PBE0-D3(BJ)//ωB97X-D3(BJ) gives NH₂⁻ formation from gaseous CoCl(NH₂) by electron-induced ion-pair dissociation, leaving CoCl⁺ (remark: not checked against measurements) a 0 K thermochemical threshold energy of 11.43 eV.

ωB97M-V//ωB97X-D3(BJ) gives the gas-phase dissociative ionization e⁻ + SiClI3 → SiI3 + Cl⁺ + 2 e⁻ (remark: not checked against measurements) a 0 K thermochemical threshold energy of 17.34 eV.

PBE0-D3(BJ)//ωB97X-D3(BJ) gives the electron-induced loss of a singly charged hydrogen cation from gas-phase AsHBr₂ leaving neutral AsBr₂ and 2 free electrons (remark: not checked against measurements) a 0 K thermochemical threshold energy of 16.27 eV.

B2GP-PLYP-D3(BJ)//ωB97X-D3(BJ) predicts that the gas-phase dissociative electron attachment e⁻ + iPrOH → CH3CHOH⁻ + CH3 (parent molecule: isopropanol) (remark: not checked against measurements) has a 0 K thermochemical threshold energy of 3.93 eV.

PBE0-D3(BJ)//ωB97X-D3(BJ) gives the gas-phase dissociative electron attachment e⁻ + Ir(dmae) → Ir⁻ + dmae (dmae: 2-dimethylaminoethoxo) (remark: not checked against measurements) a 0 K thermochemical threshold energy of 1.71 eV.

B2GP-PLYP-D3(BJ)//ωB97X-D3(BJ) gives the gas-phase dissociative ionization e⁻ + Si(O)MeCl → SiOCl + CH3⁺ + 2 e⁻ (remark: not checked against measurements) a 0 K thermochemical threshold energy of 13.36 eV.

r²SCAN-D4//ωB97X-D3(BJ) predicts that the gas-phase dissociative electron attachment e⁻ + SnCl3(NMe2) → SnCl2(NMe2) + Cl⁻ (remark: not checked against measurements) has a 0 K thermochemical threshold energy of -0.48 eV.

PBE0-D3(BJ)//ωB97X-D3(BJ) gives the gas-phase reaction e + Ga(NCO)₃ → NCO⁺ + Ga(NCO)₂ + 2e (remark: not checked against measurements) a 0 K thermochemical threshold energy of 15.85 eV.